Calculated properties

trilithium phosphate [Pnma], -3% equibiaxial strain in (001), other strain components zero by HSE06@PBE → theoretical Eg^dir 8.136 eV; vs experimental value: unstrained Li3PO4 (γ, Pnma): band gap 8.0 eV (single crystal)
Ba2CdB6O12 [R-3] by HSE06@PBE → theoretical Eg^dir 6.378 eV